Relaxed structures from a DFT study of these cases:
- an N vacancy with added 2 H near the interface of SiO2 on the polar faces of GaN
- an N vacancy near the interface of SiO2 on the polar faces of GaN

They can include metastable forms and reference structures, such as a clean host or a free molecule. Learned potentials proposed many of the starting structures, and made any amorphous part.

A periodic cell (Ga79H8N74O73Si33, charge +1), relaxed in r2SCAN:
267
Lattice="11.4786 0 0 -0.4415 11.4701 0 0.483 -0.349 25.1699" pbc="T T T"
N 2.29 8.893 0.438
N 8.452 7.248 0.508
N 4.588 11.159 0.6
N 9.373 4.227 0.706
N 6.239 4.928 0.746
N 3.211 5.779 0.724
N 0.107 6.524 0.725
N 5.403 8.057 0.689
N 10.706 9.611 0.828
N 7.719 10.395 0.831
N 1.881 0.505 0.851
N 10.309 1.232 0.907
N 7.192 1.971 0.893
N 1.002 3.518 0.857
N 4.1 2.772 0.969
Ga 4.063 9.395 1.212
Ga 3.713 0.931 1.346
Ga 8.006 5.478 1.265
Ga 1.869 7.108 1.268
Ga 10.246 7.784 1.254
Ga 7.192 8.593 1.321
Ga 1.022 10.137 1.327
Ga 6.755 0.157 1.373
Ga 8.972 2.476 1.436
Ga 2.753 4.046 1.448
Ga 11.112 4.785 1.37
Ga 4.987 6.248 1.372
Ga 0.558 1.752 1.5
Ga 5.873 3.231 1.52
Ga 9.449 10.934 1.492
N 10.247 7.831 3.247
N 4.082 9.369 3.217
N 6.748 0.171 3.338
N 3.672 0.946 3.333
N 11.14 4.778 3.332
N 8.056 5.548 3.261
N 4.976 6.309 3.317
N 1.889 7.1 3.253
N 7.186 8.588 3.276
N 1.017 10.126 3.293
N 0.581 1.738 3.423
N 8.95 2.489 3.392
N 5.864 3.242 3.436
N 2.758 4.036 3.384
N 9.416 10.9 3.418
Ga 0.113 6.58 3.907
Ga 8.505 7.315 3.933
Ga 5.408 8.105 3.91
Ga 2.342 8.865 3.933
Ga 4.539 11.131 3.948
Ga 1.905 0.437 3.967
Ga 10.291 1.224 4.023
Ga 7.188 1.951 3.999
Ga 4.08 2.735 3.996
Ga 0.991 3.531 4.008
Ga 9.371 4.291 3.968
Ga 6.309 5.05 3.969
Ga 3.205 5.833 3.956
Ga 10.736 9.593 3.953
Ga 7.634 10.369 3.961
N 1.888 0.454 5.93
N 7.177 1.969 5.94
N 9.372 4.294 5.931
N 6.301 5.059 5.921
N 3.217 5.836 5.914
N 0.122 6.584 5.886
N 8.51 7.335 5.903
N 5.425 8.11 5.887
N 2.346 8.874 5.902
N 10.747 9.614 5.913
N 7.641 10.383 5.919
N 4.542 11.143 5.918
N 10.301 1.223 5.975
N 4.08 2.758 5.953
N 0.991 3.531 5.951
Ga 6.756 0.181 6.549
Ga 3.654 0.954 6.537
Ga 8.944 2.49 6.533
Ga 5.866 3.272 6.541
Ga 2.753 4.059 6.548
Ga 11.144 4.809 6.543
Ga 1.882 7.098 6.542
Ga 7.187 8.608 6.547
Ga 9.419 10.886 6.548
Ga 0.594 1.746 6.592
Ga 8.049 5.566 6.57
Ga 4.986 6.334 6.554
Ga 10.275 7.849 6.553
Ga 4.108 9.363 6.561
Ga 1.023 10.143 6.564
N 6.766 0.186 8.506
N 3.657 0.972 8.491
N 8.931 2.474 8.472
N 5.866 3.283 8.497
N 2.733 4.088 8.496
N 11.12 4.808 8.505
N 8.034 5.564 8.544
N 5.003 6.337 8.527
N 1.878 7.1 8.502
N 10.264 7.862 8.517
N 7.198 8.619 8.518
N 4.125 9.361 8.546
N 1.05 10.164 8.53
N 9.44 10.894 8.496
N 0.618 1.778 8.594
Ga 4.065 2.794 9.034
Ga 10.284 1.227 9.073
Ga 7.167 1.981 9.122
Ga 9.354 4.252 9.064
Ga 3.231 5.849 9.146
Ga 0.096 6.585 9.131
Ga 8.512 7.349 9.14
Ga 2.338 8.865 9.145
Ga 7.682 10.398 9.141
Ga 4.548 11.185 9.092
Ga 1.931 0.46 9.196
Ga 0.985 3.622 9.205
Ga 6.271 5.041 9.217
Ga 5.469 8.09 9.196
Ga 10.768 9.624 9.222
N 4.036 2.834 10.918
N 10.318 1.283 11.01
N 9.21 4.155 11
N 0.167 6.653 11.04
O 8.284 7.27 11.04
N 7.129 1.956 11.087
N 3.269 5.868 11.074
N 10.871 9.698 11.105
N 7.753 10.407 11.089
N 4.538 11.218 11.054
N 5.493 8.115 11.23
N 2.408 8.892 11.156
N 1.98 0.54 11.309
N 0.95 3.704 11.258
H 10.168 4.357 11.266
N 6.238 5.001 11.261
H 11.036 7.431 11.324
Ga 0.579 1.841 11.482
Ga 4.178 9.432 11.501
Ga 9.569 10.919 11.63
Ga 6.791 0.163 11.702
Ga 3.793 1.121 11.722
Ga 8.896 2.372 11.723
Ga 5.757 3.158 11.703
Ga 8.03 5.514 11.707
Ga 1.954 7.109 11.709
Ga 2.832 4.089 11.765
Ga 1.059 10.145 11.839
Ga 4.954 6.333 11.939
Ga 7.277 8.681 11.858
Ga 0.185 5.275 12.446
O 4.896 1.993 13.156
H 1.575 6.365 13.152
H 2.875 4.029 13.291
O 8.837 1.795 13.447
O 8.543 5.508 13.412
O 6.024 11.072 13.375
O 10.156 11.246 13.408
O 7.424 8.865 13.672
O 1.266 9.671 13.658
O 4.79 6.303 13.766
Ga 10.509 9.164 14.103
Si 9.932 5.332 14.176
Si 9.62 0.717 14.348
Si 6.896 10.213 14.424
Si 4.97 2.339 14.764
O 6.13 3.502 14.798
O 3.076 7.977 14.767
O 10.021 3.924 14.942
Si 2.291 9.39 14.896
O 3.384 10.588 14.908
O 8.157 11.098 14.986
Si 3.901 6.595 15.082
O 3.525 2.858 15.274
O 2.776 5.411 15.303
O 9.969 6.502 15.326
O 10.564 1.441 15.457
O 0.954 3.366 15.621
O 5.387 1.071 15.669
O 5.863 10.005 15.669
Si 10.88 2.968 15.925
Si 2.467 3.923 15.89
O 7.534 5.655 15.904
Si 4.59 10.976 15.946
Si 6.844 4.178 16.099
O 1.46 9.391 16.265
Si 8.72 6.697 16.361
O 4.774 6.731 16.479
O 8.35 8.286 16.51
O 7.886 3.105 16.695
O 10.482 9.804 16.82
O 5.639 4.377 17.166
Si 8.996 9.469 17.437
O 10.35 3.141 17.46
O 2.595 3.991 17.472
Si 0.472 9.514 17.518
O 4.069 10.754 17.454
O 7.997 10.722 17.641
Si 5.288 5.845 17.775
O 9.192 6.27 17.844
Si 8.809 3.013 18.034
O 0.494 8.118 18.34
O 0.909 10.754 18.472
O 6.646 6.301 18.589
O 8.56 1.609 18.772
O 4.082 5.695 18.834
Si 7.941 0.125 18.936
Si 2.738 4.776 18.864
Si 4.79 -0.248 18.989
Si 8.163 5.812 19.02
O 9.366 9.028 18.951
O 6.351 0.144 19.057
O 8.348 4.193 19.059
O 1.463 5.737 19.114
O 3.956 1.113 19.267
Si 0.988 7.204 19.597
O 2.846 3.587 19.927
Si 1.143 -0.217 20.021
O 3.945 9.991 19.983
O 1.615 1.308 20.289
Si 3.084 2.038 20.286
O 2.274 7.926 20.253
Si 9.397 9.968 20.291
O 8.067 10.879 20.279
O 8.615 6.48 20.413
O 10.62 11.023 20.355
O 11.237 6.993 20.649
Si 2.816 9.296 20.932
O 1.569 10.325 21.009
Si 9.765 7.245 21.272
O 9.494 8.838 21.419
O 3.924 2.171 21.654
O 5.334 0.047 22.322
O 3.22 8.917 22.461
Si 4.823 1.489 22.796
O 9.631 6.71 22.814
O 5.729 8.985 23.402
O 6.044 2.26 23.543
O 4.904 4.485 23.516
O 11.063 4.607 23.546
O 1.089 7.685 23.523
O 9.772 2.252 23.623
O 8.353 4.427 23.637
O 2.318 5.08 23.562
O 1.122 1.225 23.729
O 6.968 6.592 23.657
O 7.789 -0.223 23.789
O 4.275 6.935 23.804
Si 2.27 8.728 23.784
O 8.346 8.663 23.801
Ga 5.601 10.726 23.771
O 9.918 10.684 23.806
Ga 0.751 5.927 23.933
Si 8.523 7.076 23.935
O 1.651 10.239 23.86
O 3.703 1.065 23.958
Si 9.786 3.792 24.049
Ga 6.594 4.024 23.962
Ga 10.858 0.924 24.102
Si 3.768 5.411 24.095
Si 5.73 7.588 24.088
Si 8.452 10.197 24.227
Si 2.311 0.314 24.26
H 7.653 1.592 25.036
H 1.496 3.121 25.002
H 11.136 9.381 24.98
H 4.648 2.452 25.122

A periodic cell (Ga79H8N74O73Si33, charge -1), relaxed in r2SCAN:
267
Lattice="11.4786 0 0 -0.4415 11.4701 0 0.483 -0.349 25.1699" pbc="T T T"
N 2.285 8.892 0.416
N 8.451 7.251 0.489
N 4.587 11.158 0.572
N 9.373 4.227 0.673
N 6.243 4.926 0.717
N 3.213 5.776 0.691
N 0.107 6.519 0.697
N 5.403 8.059 0.658
N 1.879 0.509 0.836
N 1.004 3.516 0.832
N 10.703 9.612 0.8
N 7.716 10.4 0.804
N 10.309 1.238 0.881
N 7.193 1.972 0.866
N 4.104 2.773 0.946
Ga 10.249 7.784 1.238
Ga 4.064 9.394 1.198
Ga 3.716 0.931 1.335
Ga 8.008 5.477 1.254
Ga 1.87 7.102 1.251
Ga 7.19 8.597 1.307
Ga 1.019 10.138 1.316
Ga 6.753 0.162 1.36
Ga 8.969 2.479 1.424
Ga 2.756 4.043 1.432
Ga 11.112 4.781 1.354
Ga 4.99 6.246 1.351
Ga 0.556 1.756 1.493
Ga 5.877 3.232 1.509
Ga 9.448 10.938 1.47
N 8.057 5.542 3.23
N 1.895 7.093 3.22
N 10.251 7.828 3.214
N 7.186 8.587 3.246
N 4.086 9.366 3.186
N 6.75 0.175 3.311
N 3.681 0.941 3.306
N 11.141 4.771 3.302
N 4.982 6.298 3.283
N 1.022 10.121 3.263
N 0.58 1.734 3.405
N 8.949 2.49 3.367
N 5.872 3.239 3.415
N 2.762 4.028 3.359
N 9.417 10.903 3.383
Ga 1.913 0.432 3.949
Ga 3.213 5.825 3.942
Ga 0.118 6.573 3.89
Ga 8.507 7.309 3.914
Ga 5.408 8.093 3.896
Ga 2.348 8.857 3.914
Ga 10.737 9.594 3.929
Ga 7.635 10.37 3.941
Ga 4.546 11.126 3.94
Ga 10.284 1.225 4.016
Ga 7.193 1.95 4.004
Ga 4.089 2.73 3.989
Ga 0.993 3.53 4.001
Ga 9.371 4.291 3.963
Ga 6.315 5.046 3.971
N 0.131 6.576 5.843
N 5.422 8.086 5.847
N 1.905 0.442 5.892
N 7.189 1.965 5.936
N 4.095 2.744 5.93
N 0.995 3.523 5.931
N 9.373 4.3 5.906
N 6.31 5.05 5.908
N 3.227 5.822 5.88
N 8.514 7.328 5.856
N 2.357 8.862 5.864
N 10.752 9.621 5.866
N 7.644 10.382 5.875
N 4.557 11.131 5.894
N 10.289 1.228 5.952
Ga 3.67 0.94 6.53
Ga 2.767 4.048 6.534
Ga 11.14 4.809 6.542
Ga 1.892 7.083 6.523
Ga 10.277 7.847 6.518
Ga 7.189 8.6 6.516
Ga 1.033 10.128 6.534
Ga 9.414 10.88 6.526
Ga 6.771 0.17 6.558
Ga 0.596 1.722 6.558
Ga 8.949 2.514 6.559
Ga 5.877 3.267 6.561
Ga 8.056 5.576 6.597
Ga 4.991 6.315 6.568
Ga 4.122 9.346 6.551
N 10.289 7.882 8.434
N 7.178 8.624 8.424
N 6.787 0.172 8.505
N 3.678 0.945 8.472
N 0.618 1.722 8.521
N 8.941 2.519 8.494
N 5.876 3.264 8.506
N 2.754 4.061 8.46
N 11.129 4.811 8.482
N 8.035 5.585 8.538
N 4.998 6.295 8.523
N 1.903 7.081 8.457
N 4.142 9.339 8.51
N 1.068 10.145 8.482
N 9.435 10.889 8.459
Ga 10.272 1.221 9.04
Ga 4.073 2.771 9.047
Ga 7.183 1.965 9.142
Ga 0.995 3.562 9.105
Ga 0.114 6.62 9.1
Ga 2.357 8.837 9.13
Ga 10.779 9.633 9.14
Ga 4.57 11.15 9.093
Ga 1.947 0.429 9.166
Ga 9.352 4.322 9.169
Ga 3.222 5.824 9.178
Ga 5.501 8.051 9.186
Ga 7.691 10.34 9.163
Ga 6.298 5.028 9.269
Ga 8.52 7.408 9.265
N 3.996 2.767 10.928
N 10.281 1.256 10.96
N 0.092 6.654 11.002
N 7.164 1.896 11.104
N 0.938 3.558 11.072
N 9.296 4.321 11.111
N 3.198 5.815 11.099
N 2.421 8.837 11.078
N 10.914 9.733 11.066
N 7.786 10.272 11.101
N 4.564 11.145 11.062
N 5.555 8.01 11.19
N 1.984 0.476 11.26
N 6.176 4.894 11.294
Ga 0.559 1.736 11.423
Ga 4.219 9.312 11.446
Ga 8.941 2.478 11.643
Ga 11.085 4.897 11.63
Ga 7.734 8.072 11.615
Ga 6.848 0.034 11.665
Ga 3.799 1.051 11.703
Ga 5.734 3.076 11.693
Ga 9.526 10.911 11.682
Ga 2.733 4.044 11.756
Ga 1.853 7.058 11.803
Ga 10.247 7.966 11.756
Ga 1.143 10.098 11.85
Ga 4.918 6.285 11.945
Ga 7.905 5.589 11.972
O 4.906 2.018 13.198
H 2.692 3.899 13.276
H 1.743 6.975 13.32
O 10.517 0.005 13.366
O 11.11 5.201 13.434
O 6.072 11.168 13.404
O 8.968 2.186 13.49
O 1.407 9.703 13.614
H 8.538 3.698 13.773
O 8.485 4.708 13.752
O 4.747 6.334 13.804
O 7.575 9.114 13.915
Si 9.661 0.961 14.34
Si 9.908 5.275 14.446
H 8.333 8.715 14.357
Si 6.935 10.498 14.556
Si 4.954 2.385 14.793
O 6.124 3.528 14.93
Si 2.296 9.444 14.912
O 3.154 8.067 14.989
O 3.389 10.657 14.969
O 8.549 0.024 15.074
Si 3.885 6.625 15.135
O 9.582 6.725 15.131
O 3.514 2.922 15.279
O 2.734 5.462 15.354
O 10.6 1.641 15.477
O 10.116 4.284 15.678
O 5.346 1.154 15.759
O 5.904 10.188 15.774
O 1.014 3.36 15.926
Si 2.509 3.981 15.969
O 7.394 5.704 16.03
Si 4.556 11.059 16.011
Si 10.946 3.026 16.23
Si 6.818 4.176 16.245
O 1.411 9.497 16.259
Si 8.563 6.788 16.399
O 4.764 6.663 16.56
O 8.215 8.376 16.621
O 7.928 3.15 16.822
O 10.415 9.845 16.905
O 5.663 4.339 17.368
O 2.823 4.056 17.532
Si 8.95 9.53 17.523
Si 0.435 9.574 17.506
O 4.024 10.799 17.512
O 10.385 2.927 17.769
O 9.171 6.331 17.83
O 7.991 10.813 17.754
Si 5.293 5.844 17.879
Si 8.803 3.009 18.196
O 0.482 8.175 18.347
O 0.883 10.799 18.493
O 6.657 6.349 18.665
Si 2.782 4.827 18.927
Si 4.732 -0.204 19.036
O 8.407 1.669 18.988
O 4.127 5.742 19.001
O 9.294 9.044 19.031
Si 7.884 0.149 19.069
O 1.478 5.778 19.063
Si 8.185 5.874 19.052
O 6.297 0.123 19.168
O 8.397 4.264 19.156
O 3.926 1.181 19.287
Si 0.989 7.234 19.57
Si 1.101 -0.197 20.039
O 2.761 3.629 19.994
O 3.86 10.049 20.026
Si 3.051 2.08 20.322
O 2.273 7.93 20.257
O 10.564 11.098 20.35
O 1.606 1.31 20.353
O 8.638 6.563 20.434
Si 9.376 10.001 20.352
O 8.021 10.874 20.397
O 11.261 6.991 20.644
Si 2.754 9.309 20.951
O 1.467 10.289 21.03
Si 9.81 7.283 21.292
O 9.592 8.88 21.474
O 3.924 2.208 21.671
O 5.335 0.061 22.307
O 3.196 8.937 22.469
Si 4.824 1.496 22.793
O 9.66 6.724 22.825
O 5.729 8.985 23.364
O 6.044 2.263 23.54
O 4.91 4.49 23.483
O 11.069 4.598 23.512
O 2.322 5.091 23.525
O 1.076 7.686 23.507
O 9.775 2.254 23.584
O 8.355 4.423 23.597
O 6.977 6.597 23.631
O 1.123 1.231 23.706
O 7.783 -0.222 23.758
O 4.282 6.934 23.772
Si 2.248 8.733 23.79
O 8.341 8.67 23.778
Ga 5.596 10.723 23.754
O 9.91 10.695 23.781
O 3.699 1.054 23.943
Ga 6.597 4.031 23.949
Ga 0.749 5.923 23.916
Si 8.529 7.085 23.927
O 1.621 10.242 23.857
Si 9.786 3.792 24.022
Ga 10.858 0.931 24.087
Si 3.772 5.413 24.068
Si 5.734 7.591 24.061
Si 8.447 10.204 24.208
Si 2.303 0.316 24.253
H 7.651 1.595 25.01
H 1.497 3.114 24.978
H 11.137 9.382 24.953
H 4.66 2.454 25.102

A periodic cell (Ga79H8N74O73Si33, charge -1), relaxed in r2SCAN:
267
Lattice="11.4786 0 0 -0.4415 11.4701 0 0.483 -0.349 25.1699" pbc="T T T"
N 2.298 8.922 0.411
N 8.465 7.282 0.489
N 4.606 11.188 0.567
N 9.385 4.257 0.667
N 6.257 4.959 0.711
N 3.23 5.808 0.689
N 0.12 6.548 0.696
N 5.42 8.092 0.656
N 1.895 0.537 0.831
N 1.021 3.548 0.823
N 10.717 9.645 0.798
N 7.732 10.43 0.796
N 10.324 1.266 0.875
N 7.206 2.002 0.86
N 4.122 2.805 0.937
Ga 1.885 7.132 1.245
Ga 10.264 7.816 1.236
Ga 4.081 9.426 1.196
Ga 3.734 0.964 1.324
Ga 11.125 4.81 1.348
Ga 8.022 5.508 1.251
Ga 7.206 8.629 1.309
Ga 1.034 10.169 1.313
Ga 6.771 0.191 1.359
Ga 8.984 2.51 1.416
Ga 2.773 4.075 1.425
Ga 5.007 6.281 1.351
Ga 0.572 1.787 1.482
Ga 5.894 3.267 1.504
Ga 9.459 10.969 1.47
N 8.075 5.584 3.227
N 1.917 7.133 3.21
N 10.268 7.867 3.21
N 7.206 8.627 3.247
N 4.111 9.403 3.185
N 6.771 0.211 3.312
N 3.701 0.981 3.296
N 11.158 4.808 3.294
N 5.006 6.343 3.283
N 1.043 10.16 3.257
N 0.598 1.773 3.392
N 8.966 2.531 3.358
N 5.891 3.282 3.409
N 2.783 4.068 3.351
N 9.428 10.941 3.383
Ga 1.933 0.476 3.938
Ga 3.236 5.867 3.934
Ga 0.14 6.611 3.875
Ga 8.524 7.351 3.917
Ga 5.435 8.136 3.91
Ga 2.371 8.896 3.907
Ga 10.756 9.636 3.919
Ga 4.564 11.166 3.936
Ga 10.302 1.268 4.003
Ga 7.211 1.991 3.997
Ga 4.11 2.771 3.982
Ga 1.013 3.568 3.99
Ga 9.387 4.332 3.958
Ga 6.336 5.089 3.973
Ga 7.65 10.403 3.956
N 0.16 6.618 5.823
N 1.927 0.496 5.878
N 10.309 1.28 5.936
N 7.207 2.014 5.926
N 4.12 2.793 5.922
N 1.018 3.568 5.918
N 9.389 4.348 5.9
N 6.337 5.101 5.909
N 3.256 5.872 5.87
N 8.537 7.376 5.859
N 5.462 8.139 5.867
N 2.385 8.908 5.853
N 10.775 9.676 5.853
N 7.658 10.417 5.899
N 4.574 11.181 5.889
Ga 3.689 0.993 6.524
Ga 0.614 1.771 6.548
Ga 8.967 2.559 6.549
Ga 2.792 4.099 6.519
Ga 11.162 4.855 6.522
Ga 1.918 7.129 6.51
Ga 10.309 7.892 6.494
Ga 1.062 10.179 6.51
Ga 9.436 10.938 6.508
Ga 6.782 0.227 6.55
Ga 5.899 3.32 6.559
Ga 8.082 5.63 6.609
Ga 5.016 6.367 6.574
Ga 7.227 8.63 6.577
Ga 4.148 9.395 6.556
N 2.779 4.12 8.442
N 1.934 7.132 8.441
N 10.347 7.937 8.392
N 9.452 10.962 8.443
N 6.796 0.244 8.498
N 3.694 1.009 8.466
N 0.632 1.776 8.512
N 8.955 2.563 8.48
N 5.897 3.328 8.504
N 11.149 4.857 8.457
N 5.025 6.357 8.522
N 7.246 8.644 8.521
N 4.168 9.399 8.507
N 1.1 10.208 8.453
N 8.067 5.648 8.552
Ga 4.093 2.835 9.038
Ga 10.288 1.29 9.053
Ga 1.021 3.621 9.079
Ga 0.149 6.658 9.068
Ga 2.375 8.891 9.118
Ga 10.808 9.7 9.065
Ga 7.703 10.423 9.098
Ga 4.58 11.208 9.091
Ga 1.964 0.485 9.152
Ga 7.203 2.039 9.151
Ga 9.374 4.357 9.156
Ga 3.25 5.882 9.172
Ga 5.519 8.104 9.249
Ga 6.323 5.1 9.262
Ga 8.622 7.427 9.367
N 3.996 2.835 10.92
N 10.297 1.328 10.981
N 0.959 3.624 11.036
N 0.093 6.691 10.981
N 10.889 9.776 10.992
N 7.159 2.018 11.12
N 9.318 4.325 11.072
N 3.192 5.87 11.087
N 2.376 8.9 11.061
N 7.783 10.554 11.05
N 4.55 11.22 11.058
N 5.458 8.085 11.188
N 1.969 0.517 11.253
N 6.177 4.991 11.28
Ga 0.581 1.818 11.39
Ga 10.17 8.008 11.425
Ga 4.176 9.379 11.44
H 7.49 9.625 11.365
Ga 11.085 4.931 11.614
Ga 6.781 0.225 11.698
Ga 3.774 1.114 11.687
Ga 5.718 3.174 11.682
Ga 2.733 4.116 11.744
Ga 9.591 11.003 11.668
Ga 8.942 2.552 11.776
Ga 1.842 7.111 11.791
Ga 1.1 10.128 11.846
Ga 4.91 6.388 11.93
Ga 7.913 5.453 12.025
Ga 8.415 7.64 12.96
O 4.877 1.966 13.171
H 2.7 3.933 13.258
H 1.719 6.965 13.304
O 11.05 5.056 13.425
O 6.119 11.019 13.359
O 10.159 11.281 13.393
O 8.912 1.851 13.46
O 8.392 4.549 13.603
O 1.383 9.657 13.592
O 4.743 6.326 13.799
O 7.441 8.868 14.235
Si 9.704 0.768 14.338
Si 9.742 5.022 14.327
Si 6.89 10.432 14.596
Si 4.875 2.335 14.767
O 6.032 3.473 14.918
Si 2.263 9.386 14.892
O 3.359 10.6 14.94
O 9.508 6.545 15.046
O 3.126 8.015 15.01
O 8.606 -0.193 15.092
Si 3.874 6.576 15.132
H 7.702 8.524 15.131
O 3.417 2.842 15.229
O 2.728 5.408 15.341
O 10.625 1.497 15.466
O 9.984 4.114 15.623
O 5.28 1.111 15.738
O 5.851 10.178 15.81
O 0.941 3.346 15.904
Si 2.45 3.928 15.94
O 7.385 5.56 16.045
Si 4.481 11.027 16.013
Si 10.888 2.92 16.188
Si 6.78 4.043 16.23
O 1.382 9.458 16.24
Si 8.597 6.589 16.39
O 4.771 6.592 16.552
O 8.226 8.199 16.613
O 7.851 2.987 16.823
O 10.389 9.74 16.889
O 5.635 4.242 17.365
O 2.79 3.981 17.501
Si 8.94 9.402 17.513
Si 0.418 9.517 17.494
O 3.931 10.766 17.502
O 10.341 2.82 17.735
O 7.943 10.655 17.734
O 9.201 6.182 17.83
Si 5.29 5.751 17.866
Si 8.763 2.879 18.172
O 0.489 8.129 18.352
O 0.842 10.759 18.469
O 6.666 6.245 18.654
Si 2.759 4.757 18.895
Si 4.685 -0.254 19.024
Si 7.847 0.022 19.039
O 8.403 1.528 18.966
O 1.467 5.724 19.027
O 4.116 5.657 18.981
Si 8.186 5.747 19.049
O 9.284 8.925 19.018
O 6.26 0.028 19.117
O 8.364 4.134 19.142
O 3.912 1.142 19.293
Si 0.991 7.171 19.563
Si 1.06 -0.266 20.023
O 2.702 3.565 19.968
O 3.814 10.007 20.018
Si 3.02 2.029 20.322
O 2.28 7.847 20.264
Si 9.351 9.908 20.327
O 10.516 11.03 20.313
O 1.59 1.227 20.368
O 8.657 6.443 20.424
O 7.972 10.743 20.369
O 11.266 6.921 20.639
Si 2.722 9.248 20.943
O 1.401 10.185 20.998
Si 9.81 7.203 21.28
O 9.582 8.8 21.452
O 3.901 2.198 21.662
O 5.344 0.076 22.296
O 3.188 8.924 22.461
Si 4.829 1.512 22.78
O 9.659 6.699 22.83
O 5.743 9.011 23.358
O 6.052 2.285 23.514
O 4.916 4.509 23.48
O 11.088 4.611 23.51
O 2.335 5.128 23.523
O 1.064 7.717 23.519
O 9.79 2.273 23.582
O 8.363 4.43 23.59
O 6.991 6.624 23.632
O 7.802 -0.199 23.744
O 1.141 1.258 23.701
Ga 5.614 10.751 23.747
O 4.303 6.958 23.77
O 8.369 8.694 23.767
Si 2.248 8.755 23.792
O 1.642 10.272 23.842
O 9.929 10.718 23.767
O 3.72 1.075 23.945
Ga 6.605 4.051 23.942
Ga 0.756 5.947 23.916
Si 8.542 7.109 23.928
Si 9.798 3.812 24.017
Ga 10.876 0.954 24.081
Si 3.787 5.441 24.067
Si 5.75 7.62 24.06
Si 2.32 0.343 24.249
Si 8.466 10.229 24.199
H 7.666 1.623 25.004
H 1.513 3.149 24.969
H 11.149 9.415 24.952
H 4.677 2.488 25.092
